| Formula | Case | Method | Remark | Result |
|---|---|---|---|---|
| aqueous cleavage of the Al-O bond of [AlF2(H2O)3-OH2]⁺ by water | 3 further explicit waters, in pure water, water exchange | ωB97M-V/SMD//B3LYP-D4 | this method missed its lab check; ωB97M-V's barriers on metals are below measured ones | largest free energy barrier at 25 °C measured from the reactants or any preceding minimum 38.1 kJ mol⁻¹; log₁₀(k_TST/s⁻¹) per bond (pure H₂O, 25 °C) 6.1 |
| β-Si₃N₄ | Sc on the Si site (Sc(Si)), charge 0, spin 1/2, about Cs symmetry, nucleus: Si with 4 N at 1.73 to 1.75 Å, 3.33 Å from the atom with the most spin, mean of 4 alike | DD-PBE0 on HSE06 geometries | the isotropic part lacks core polarization | ²⁹Si isotropic hf coupling (A_xx + A_yy + A_zz)/3 4.69 MHz; anisotropic ²⁹Si hyperfine constant b (A∥ = a + 2b) -0.51 MHz |